Calculations on SrScAgSe3 (Cmcm) with DFT (PBEsol) yield an electron band mass of 0.72 m_0.
With DFT (r2SCAN), we obtain for cadmium at the gallium position in Mg₂Rh₅GaB₂ (P4/mbm) (substitution level 1/4) a substitution energy E_sub of 1.84 eV.
With DFT (r2SCAN), we obtain for the (100) TiNiGe₂ surface (P4/nmm) (5.5 Å slab) a near-Fermi-level density of states (DOS, window half-width ≈ 0.2 eV) of 0.696 states/eV per atom.
Calculations on TaTi₂Fe (Ama2) with DFT-LDA yield a calculated band gap Eg of 0.00 eV.
Calculations on carbon at the oxygen position in spinel magnesium orthogermanate (substitution level 1/32) with DFT (PBEsol) yield a calculated largest energy gap near the Fermi level of 1.768 eV and a calculated E_LUMO − E_HOMO of 1.768 eV. In the lab, Mg2GeO4 (spinel, Fd-3m) shows an optical gap of 5.1 eV (film, spectroscopic ellipsometry).
With hybrid DFT (HSE06), we obtain for the (11-20) surface of Cs5CuBi2 (R-3m) (16.1 Å film) a calculated band gap Eg of 0.48 eV.
Calculations on Co₂Os₂Ga (Cm) with DFT (PBEsol) yield an atomic volume of 12.3 Å³ per atom.
Calculations on indium at the aluminum position (next to 6 Al, 2 Cu, 4 Ni and 2 Pt) in PtNi₂Cu₃Al₆ (I4mm) (with 8.33% indium) with DFT (r2SCAN) yield a near-Fermi-level density of states (DOS, window half-width ≈ 0.4 eV) of 0.236 states/eV per atom.
Calculations on a neutral S vacancy (next to 3 Mo) in WMo3S4Te4 (Pmm2) (24-atom cell, from the pure elements) with hybrid DFT (HSE06) (remark: doubtful: it includes the strain energy of another functional's geometry) yield a formation energy of 3.18 eV.
With hybrid DFT (HSE06), we obtain for a neutral gallium monovacancy (site 2 of 2) in Zr₈Ga₄CN₃ (P3̄m1) (supercell of 48 atoms) a near-Fermi-level density of states (DOS, window half-width ≈ 0.4 eV) of 0.310 states/eV per atom.
With DFT (PBEsol), we obtain for the (100) Mg₃Au₂Zn₂ surface (Cmmm) (10.1 Å slab) a workfunction of 4.19 eV.
Calculations on VCu₇Ru (Imm2) with hybrid DFT (HSE06) (remark: doubtful: it includes the strain energy of another functional's geometry) yield a mixing enthalpy with respect to I4/mmm VRu₈ and I4/mmm VCu₈ of 68.50 meV/atom.
Calculations on lead at the silver position in Ag₃TaSSe₃ (R3m) (substitution level 1/12) with DFT (PBEsol) yield a total spin moment per cell of 0.997 Bohr magnetons and a maximum spin magnetic moment on a single atom of 0.159 Bohr magnetons.
With vdW-DF2, we obtain for Cu₂₁Si₂Ge (Immm) a near-Fermi-level density of states (DOS, window half-width ≈ 0.4 eV) of 0.272 states/eV per atom.
Calculations on Rb₂RuCl₄Br₂ (I4/mmm) with DFT (r2SCAN) yield an atomic volume of 29.0 Å³ per atom.
With MS1, we obtain for the (100) AuAg₂In surface (I4̄m2) (8.3 Å slab) (remark: doubtful) a workfunction of 4.25 eV.